Crystal & Case & Method & Remark & Result \\
\hline
Pca2₁ HfO$_{2}$ with 18.8% Yb on cation sites, compensated by vacancies on 4.69% of O sites & stress-free, one Hf$_{26}$Yb$_{6}$O$_{61}$ SQS, monodomain, 1 = long axis, 3 = polarization direction with fluorite as the nonpolar reference & r²SCAN+rVV10 & not checked against measurements; the polar phase is strongly distorted; a more distorted form of the stress-free polar phase is lower & piezoelectric strain coefficient d$_{33}$ 0.9 pm/V; piezoelectric strain coefficient d$_{31}$ 5.1 pm/V; piezoelectric strain coefficient d$_{32}$ -2.0 pm/V; piezoelectric strain coefficient d$_{15}$ 9.2 pm/V; piezoelectric strain coefficient d$_{24}$ 16.5 pm/V; effective piezoelectric coefficient d33,f of a clamped film along c 1.41 pm/V \\
wurtzite Al0.75Sc0.25N with Ca on 8.33% of the cation sites and Hf on 8.33% of the cation sites & stress-free, one quasi-random Al28Sc12Hf4Ca4N48 cell, single domain & DFT-LDA & the same calculation in r2SCAN+rVV10 missed its lab check & piezoelectric strain coefficient d$_{33}$ 45.4 pm/V; piezoelectric strain coefficient d$_{31}$ -16.5 pm/V; piezoelectric strain coefficient d$_{15}$ -2.9 pm/V; effective piezoelectric coefficient d33,f of a clamped film along c 18.16 pm/V \\
Pca2₁ Hf$_{0.5}$Zr$_{0.5}$O$_{2}$ with 12.5% Nd on cation sites, compensated by vacancies on 3.12% of O sites & stress-free, one Hf$_{14}$Zr$_{14}$Nd$_{4}$O$_{62}$ SQS, monodomain, 1 = long axis, 3 = polarization direction with fluorite as the nonpolar reference & r²SCAN+rVV10 & not checked against measurements & piezoelectric strain coefficient d$_{33}$ -1.9 pm/V; piezoelectric strain coefficient d$_{31}$ 1.1 pm/V; piezoelectric strain coefficient d$_{32}$ -3.1 pm/V; piezoelectric strain coefficient d$_{15}$ 3.1 pm/V; piezoelectric strain coefficient d$_{24}$ 9.6 pm/V; effective piezoelectric coefficient d33,f of a clamped film along c -2.70 pm/V \\
ZrO$_{2}$:(Gd,Ta) in the polar Pca2₁ phase, on 3.12% and 3.12% of cation sites respectively & stress-free, one Zr$_{30}$GdTaO$_{64}$ SQS, monodomain, 1 = long axis, 3 = polarization direction with fluorite as the nonpolar reference & r²SCAN+rVV10 & not checked against measurements & piezoelectric strain coefficient d$_{33}$ -2.8 pm/V; piezoelectric strain coefficient d$_{31}$ -2.9 pm/V; piezoelectric strain coefficient d$_{32}$ -3.0 pm/V; piezoelectric strain coefficient d$_{15}$ -3.0 pm/V; piezoelectric strain coefficient d$_{24}$ 8.7 pm/V; effective piezoelectric coefficient d33,f of a clamped film along c -4.72 pm/V \\
wurtzite AlN with 8.33% Zn and 8.33% Zr on the cation sublattice & σ = 0, monodomain, single SQS configuration, Al$_{40}$Zn$_{4}$Zr$_{4}$N$_{48}$ & HSE06 hybrid DFT & the same calculation in r2SCAN+rVV10 missed its lab check & piezoelectric strain coefficient d$_{33}$ 7.9 pm/V; piezoelectric strain coefficient d$_{31}$ -3.1 pm/V; piezoelectric strain coefficient d$_{15}$ -3.1 pm/V; effective piezoelectric coefficient d33,f of a clamped film along c 5.58 pm/V \\
wurtzite GaN with 25% Mg and 25% Si on the cation sublattice & σ = 0, monodomain, single SQS configuration, Ga$_{24}$Mg$_{12}$Si$_{12}$N$_{48}$ & r²SCAN+rVV10 & this method missed its lab check & piezoelectric strain coefficient d$_{33}$ 4.2 pm/V; piezoelectric strain coefficient d$_{31}$ -1.9 pm/V; piezoelectric strain coefficient d$_{15}$ -2.9 pm/V; effective piezoelectric coefficient d33,f of a clamped film along c 3.14 pm/V \\
wurtzite AlN with 25% Zn and 25% Ge on the cation sublattice & σ = 0, monodomain, single SQS configuration, Al$_{24}$Zn$_{12}$Ge$_{12}$N$_{48}$ & r2SCAN meta-GGA & the same calculation in r2SCAN+rVV10 missed its lab check & piezoelectric strain coefficient d$_{33}$ 3.2 pm/V; piezoelectric strain coefficient d$_{31}$ -1.5 pm/V; piezoelectric strain coefficient d$_{15}$ -3.0 pm/V; effective piezoelectric coefficient d33,f of a clamped film along c 2.39 pm/V \\
Pca21-phase Hf$_{0.5}$Zr$_{0.5}$O$_{2}$ doped with 3.12% Al and 3.12% Y (cation-site basis) and containing 1.56% compensating O vacancies (O-site basis) & stress-free, one Hf$_{15}$Zr$_{15}$AlYO$_{63}$ SQS, monodomain, 1 = long axis, 3 = polarization direction with fluorite as the nonpolar reference & DFT-LDA & not checked against measurements & piezoelectric strain coefficient d$_{33}$ -3.0 pm/V; piezoelectric strain coefficient d$_{31}$ -1.3 pm/V; piezoelectric strain coefficient d$_{32}$ -2.3 pm/V; piezoelectric strain coefficient d$_{15}$ -1.2 pm/V; piezoelectric strain coefficient d$_{24}$ 10.3 pm/V; effective piezoelectric coefficient d33,f of a clamped film along c -4.15 pm/V \\
wurtzite GaN with 25% Zn and 12.5% Nb on the cation sublattice & σ = 0, monodomain, single SQS configuration, Ga$_{30}$Zn$_{12}$Nb$_{6}$N$_{48}$ & DFT (PBEsol) & the same calculation in r2SCAN+rVV10 missed its lab check & piezoelectric strain coefficient d$_{33}$ 5.5 pm/V; piezoelectric strain coefficient d$_{31}$ -2.4 pm/V; piezoelectric strain coefficient d$_{15}$ -3.0 pm/V; effective piezoelectric coefficient d33,f of a clamped film along c 3.80 pm/V \\
polar Pca2₁ phase of HfO$_{2}$ with 18.8 cat.% Sn & stress-free, one Hf$_{26}$Sn$_{6}$O$_{64}$ SQS, monodomain, 1 = long axis, 3 = polarization direction with fluorite as the nonpolar reference & DFT (PBEsol) & not checked against measurements; uncertain, as one strain is very soft & piezoelectric strain coefficient d$_{33}$ -4.4 pm/V; piezoelectric strain coefficient d$_{31}$ -11.9 pm/V; piezoelectric strain coefficient d$_{32}$ -0.5 pm/V; piezoelectric strain coefficient d$_{15}$ -7.7 pm/V; piezoelectric strain coefficient d$_{24}$ 3.7 pm/V \\
Pca2₁ Hf$_{0.5}$Zr$_{0.5}$O$_{2}$ with 6.25% Sc on cation sites, compensated by vacancies on 1.56% of O sites & stress-free, one Hf$_{15}$Zr$_{15}$Sc$_{2}$O$_{63}$ SQS, monodomain, 1 = long axis, 3 = polarization direction with fluorite as the nonpolar reference & r2SCAN meta-GGA & not checked against measurements & piezoelectric strain coefficient d$_{33}$ -1.4 pm/V; piezoelectric strain coefficient d$_{31}$ -3.1 pm/V; piezoelectric strain coefficient d$_{32}$ -2.3 pm/V; piezoelectric strain coefficient d$_{15}$ -3.0 pm/V; piezoelectric strain coefficient d$_{24}$ 7.8 pm/V; effective piezoelectric coefficient d33,f of a clamped film along c -2.98 pm/V \\
wurtzite GaN with 33.3% Zn and 16.7% Ta on the cation sublattice & σ = 0, monodomain, single SQS configuration, Ga$_{24}$Zn$_{16}$Ta$_{8}$N$_{48}$ & HSE06 hybrid DFT & the same calculation in r2SCAN+rVV10 missed its lab check & piezoelectric strain coefficient d$_{33}$ 7.1 pm/V; piezoelectric strain coefficient d$_{31}$ -2.6 pm/V; piezoelectric strain coefficient d$_{15}$ -2.0 pm/V; effective piezoelectric coefficient d33,f of a clamped film along c 4.94 pm/V \\